DFT results

monoclinic Ta₄CP (C2/m) by GGA-PBEsol → formation energy -0.44 eV per atom
orthorhombic Sr₄SSe₃ (Pmmm) by WC → formation energy -2.26 eV per atom